Calculated properties

At the PBEsol level, C4 Ti2 W1 Zr1 (space group #160) shows a resistivity ρ at 300 K of 38.5 μΩ·cm.
At the PBEsol level, Y2InN (space group R-3m) shows a resistivity ρ at 300 K of 34.4 μΩ·cm.
At the r2SCAN level, Ta2IrCo5 (space group Amm2) shows a resistivity ρ at 300 K of 14.0 μΩ·cm.
According to PBEsol, La1 Pd1 Pt4 (space group #216) has a resistivity ρ at 300 K of 27.2 μΩ·cm.
At the PBEsol level, Al5 Co1 Zr1 (space group #123) shows a resistivity ρ at 300 K of 9.7 μΩ·cm.
According to PBEsol, B1 C1 Ti1 (space group #194) (on the lattice of ScBC) (remark: doubtful) has a resistivity ρ at 300 K of 56.8 μΩ·cm.
At the PBEsol level, C1 N2 V3 (space group #38) (on the lattice of Ta3CN2) shows a resistivity ρ at 300 K of 57.9 μΩ·cm.
At the PBEsol level, In1 Ir7 (space group #225) shows a resistivity ρ at 300 K of 8.3 μΩ·cm.
At the PBEsol level, Ga1 Si1 Ta4 (space group #97) (on the lattice of Zr4GaSi) shows a resistivity ρ at 300 K of 100.8 μΩ·cm.
According to r2SCAN, Mo5 V3 (space group #229) has a resistivity ρ at 300 K of 5.3 μΩ·cm.
According to PBEsol, Au2 Sb1 Si1 (space group #160) (on the lattice of Au2GaSb) has a resistivity ρ at 300 K of 30.5 μΩ·cm.
According to PBEsol, C1 Si3 (space group #186) has a resistivity ρ at 300 K of 37.0 μΩ·cm.
At the PBEsol level, Ni5AgSn2 (space group Amm2) shows a resistivity ρ at 300 K of 11.5 μΩ·cm.
According to r2SCAN, Al8 Sc3 Y1 (space group #156) has a resistivity ρ at 300 K of 19.8 μΩ·cm.
At the r2SCAN level, B4 Ti1 Y1 (space group #71) shows a resistivity ρ at 300 K of 12.1 μΩ·cm.
At the r2SCAN level, Hf2 Rh1 V3 (space group #166) shows a resistivity ρ at 300 K of 24.3 μΩ·cm.